Calculated properties

According to HSE06, the point defect Zn_Li in rhombohedral lithium antimony hexafluoride (LiSbF6) in R-3 (1 out of 4) has a computed widest gap near the Fermi level of 6.284 eV and a computed gap between filled and empty levels of 0.000 eV.
At the HSE06 level, the point defect Pb_Ga in monoclinic ordered CuGaSe1.5Te0.5 in C2 (1 out of 8) shows a computed widest gap near the Fermi level of 0.478 eV and a computed gap between filled and empty levels of 0.000 eV.